Calculated properties

Crystal, Symmetry, Functional, Result
HfAg2, P6/mmm, N12, C13 61.79 GPa; C33 224.8 GPa; C44 32.81 GPa; Poisson's ratio ν_H in the Hill approximation 0.320; polycrystalline P-wave velocity 3.912 km s⁻¹; shear sound speed (polycrystalline) 2.013 km s⁻¹
TaRhNi2, P4/mmm, GGA-PBEsol, C13 186.8 GPa; C33 372.8 GPa; C44 157.3 GPa; ħω_p (directional average) 2.856 eV; ab-plane unscreened plasma frequency 2.861 eV; intraband plasma energy for polarisation parallel to the c axis 2.846 eV